Simulation summary

crystal, system, functional, remark, vertical ionization energy [eV]
gaseous CoF2Cl, name: chlorodifluorocobalt, r2SCAN-D4//ωB97X-D3(BJ), "not checked against measurements; this method's vertical and adiabatic electronic energies are in an impossible order, so at least one is poor", 11.64